Calculations on a Ga atom (bonded to 4 O; 3.97 Å from the defect) at an O vacancy (charge 0; the missing O was bonded to 2 Ga and 1 Zn; nearest metals Ga at 2.1 Å, Ga at 2.4 Å, Zn at 2.6 Å, In at 3.6 Å and In at 3.6 Å) in low-density amorphous InGaZnO4 (4.75 g/cm³) with r2SCAN (remark: such values missed their lab check; a learned potential made the glass) yield a C_Q(⁷¹Ga) of 26.0 MHz and an EFG tensor asymmetry of 0.70. Calculations on a Ga atom (bonded to 4 O; 3.93 Å from the defect) at an O vacancy (charge 0; the missing O was bonded to 3 Ga; nearest metals Ga at 1.6 Å, Ga at 1.6 Å, Ga at 2.3 Å, Ga at 3.3 Å and Ga at 3.7 Å) in amorphous GaZnO_x (Ga/Zn = 5/1) with r2SCAN (remark: such values missed their lab check; a learned potential made the glass) yield a C_Q(⁷¹Ga) of 16.4 MHz and an EFG tensor asymmetry of 0.71.